First-principles data

We ran r²SCAN+rVV10 on Se2S (P21) and found that its stiffness matrix element C<sub>46</sub> is -0.3 GPa.
We ran r2SCAN on Ag<sub>2</sub>HgGeS<sub>4</sub> (Pc, no. 7) and found that its stiffness matrix element C<sub>46</sub> is -0.4 GPa.